First-principles data

crystal, space group, case, theory, remark, largest lasting moment of a d shell in the paramagnet [μB], largest instantaneous moment of a d shell [μB]
tetragonal La2FeAlO6 (100) surface, "I4/m, No. 87", film thickness 5.4 Å, PBEsol+DMFT, not the ground state, 4.664, 4.695
trigonal Mn2ZnO6, "P-31m, No. 162", "neutral Mn monovacancy, simulation box of 27 atoms", PBEsol+DMFT, -, 2.398, 2.795